Computed values

Formula; System; Method; Remark; Result
polar o-phase (Pca21) HfO₂ (111) film with 3 layers of metal ions and vacuum on both sides; P along c, 1 F⁻ adsorbed on the P+ surface and 1 F substituting for O on the P− surface per 45 Å²; HSE06 on r2SCAN+rVV10 geometries; "not checked against measurements; the k-mesh can miss a band edge"; "electron affinity from the bulk CBM at the positive polar surface 2.55 eV; electron affinity (EA) based on the bulk conduction band edge, on the face with negative polarisation charge 1.94 eV"
a free-standing (010) film of 6 cation layers cut from monoclinic (P21/c) Hf0.5Zr0.5O2; Hf and Zr in alternate planes, with 1 × (O replaced by 2 Cl) on each face per 27 Å² cell; one-shot HSE06 on r2SCAN+rVV10 orbitals and geometries; "not checked against measurements; the k-mesh can miss a band edge"; "electron affinity (EA) from the bulk conduction band minimum, higher-vacuum-level face 3.85 eV; bulk-referenced electron affinity (lower-vacuum-level side) 3.45 eV"